| crystal | case | method | remark | principal ¹¹B hyperfine value (smallest in size) [MHz] | principal ¹¹B hyperfine value (middle in size) [MHz] | principal ¹¹B hyperfine value (largest in size) [MHz] | core-polarization part of the isotropic ¹¹B hyperfine coupling [MHz] |
|---|---|---|---|---|---|---|---|
| zinc-blende BN | Ti_B center, charge -1, spin 1, about Td symmetry, nucleus: B with 4 N at 1.56 to 1.57 Å, 4.42 Å from the atom with the most spin, mean of 24 alike | HSE06 | in a test radical the isotropic part was over 25% off the all-electron value | 0.00 | -0.06 | 0.77 | 0.00 |